Calculated properties

cubic InIrRhMg in F-43m
functional: r²SCAN
mean Bader charge on magnesium atoms: 1.62 e
mean Bader charge on rhodium atoms: -0.86 e
mean Bader charge on iridium atoms: -1.44 e
mean Bader charge on indium atoms: 0.68 e

Pd12AgBi3 in P4/mmm
functional: r²SCAN
bare intraband plasma frequency ħω_p: 2.26 eV
minimum Drude plasma frequency over polarization directions: 1.95 eV
−ε′/ε″ (633 nm): 0.19
solar absorptance αs (opaque): 35 %
daylight transmittance of a 10 nm film: 15 %
bandwidth of hyperbolic dispersion: 0.00 eV

C22H36N2O8S2 in P-1
functional: r2SCAN+rVV10
hole effective mass at 21° from the normal to the bc plane: 7.5 m0
hole effective mass at 19° from the b axis: 12 m0

Li3Tb2TmSe6 in C2/m
functional: HSE06
remark: 4f levels left out
calculated smallest direct gap: 2.96 eV

hexagonal Ga2FeZr6 in P-62m
functional: r²SCAN
calculated energy band gap: 0.0 eV

orthorhombic PtPdY2 in Pmc21
functional: r²SCAN
ρλ along the worst axis: 23.8 ×10⁻¹⁶ Ω m²

trigonal HoDyGeCl2 in P3m1
functional: r2SCAN+rVV10
me*: 0.28 m0

monoclinic C18H16ClNO in P21
functional: r2SCAN+rVV10 shifted to the HSE06 gap
direct absorption edge (α = 1 μm⁻¹): 4.33 eV
calculated offset of the absorption onset above the band gap: 0.16 eV
direct absorption edge (α = 10 μm⁻¹): 4.42 eV
direct contribution to the absorption coefficient at 589 nm: 0.00 per μm
ideal solar conversion efficiency of a 0.5 micron thick PV cell without phonon-assisted absorption: 0.0 %